First-principles data

crystal & space group & system & expt. & method & remark & formation energy per atom [eV/atom] \\
\hline
CaCN2 & I-42d & - & CaCN2 (R-3m): formation enthalpy -84 kcal/mol (298 K) & PET-OMAD-S (machine-learned potential) & - & -0.8 \\
Mo3Pt2 & No. 194 & - & - & LDA & doubtful: it includes the strain energy of another functional's geometry & 0.6 \\
Sr4As2ClBr & No. 2 & P-1 ordered phase & - & r2SCAN & - & -1.9 \\
LaAsSb & No. 129 & - & - & HSE06 & doubtful: it includes the strain energy of another functional's geometry & -1.0 \\
ZrTaSiGe & No. 47 & - & - & PBEsol & - & -0.4 \\
PbSn4HgSe6 & No. 10 & - & - & MS-PBEl & - & -0.3 \\
VRuNiSi3 & No. 25 & - & - & HSE06 & doubtful: it includes the strain energy of another functional's geometry & -0.4 \\
Zr2Mo3Ni & No. 166 & - & - & HSE06 & - & -0.1 \\
NiCu3Al & No. 107 & - & - & SevenNet-l3i5 (machine-learned potential) & - & -0.1 \\
C5H10N10O2 & No. 2 & - & - & r2SCAN+D3(BJ) & - & 0.1 \\
Zr3Ga3Al2 & No. 47 & - & - & PET-OMAD-S (machine-learned potential) & - & -0.5 \\
SnMoSe4 & No. 8 & - & - & LDA & - & -0.3 \\
HfSi3S8 & No. 12 & - & - & PBEsol & - & -0.7 \\
Ag4Y3SbO4S4 & No. 107 & - & - & r2SCAN & - & -1.8 \\
Ta2Nb2MoP5 & P-6m2 & P-6m2 order with 7% unlike pairs & - & PET-OMAD-S (machine-learned potential) & - & -1.0 \\
AlIn2Ga2N5 & Immm & - & - & SevenNet-0 (machine-learned potential) & - & -0.1 \\
Sr3CaHg4O8 & No. 6 & - & - & r2SCAN & - & -1.7 \\
K2Li2HfSe4 & C2/m & - & - & AM05 & doubtful: it includes the strain energy of another functional's geometry & -1.3 \\
PtRh4 & No. 87 & - & - & SevenNet-0 (machine-learned potential) & - & 0.0 \\
Y3GeS2 & No. 15 & - & - & r2SCAN & - & -2.0 \\
TaPd9Ga2 & I4/mmm & I4/mmm order with 67% unlike pairs & - & HSE06 & doubtful: it includes the strain energy of another functional's geometry & -0.7 \\
MgPb3Hg2Te6 & No. 5 & - & - & HSE06 & - & -0.4 \\
Ti4Nb5 & No. 164 & - & - & PET-MAD-S 1.6 (machine-learned potential) & - & 0.1 \\
YIn2Ga2As5 & No. 71 & - & - & PBEsol & - & -0.3 \\
FeV2Si2 & P4/mbm & - & - & PET-OMat-S (machine-learned potential) & doubtful: it relaxed to a cell whose proportions differ from the given one's by over 8% & -0.4 \\
NiZrGeAs & No. 129 & - & - & LDA & doubtful: it includes the strain energy of another functional's geometry & -0.8 \\
CoAgCu2 & No. 10 & - & - & PBEsol & - & 0.3 \\
TaGe2 & I4/mmm & - & - & HSE06 & - & -0.2 \\
La3S4 & Cmmm & - & La3S4 (I-43d): formation enthalpy -401 kcal/mol (298 K) & HSE06 & doubtful: it includes the strain energy of another functional's geometry & -2.3 \\
C2H3CuClN & P21/m & - & - & vdW-DF-cx & doubtful: it includes the strain energy of another functional's geometry & 0.0 \\
GeZr3O8 & No. 115 & - & - & PBEsol & - & -3.0 \\
KCaSn2O6 & No. 65 & - & - & PBEsol & - & -1.8 \\